First-principles data

Compound, Space group, Functional, Calculated occupied-unoccupied gap [eV]
In6Al2As7Sb, "P3m1, trigonal", GGA-PBEsol, 0.000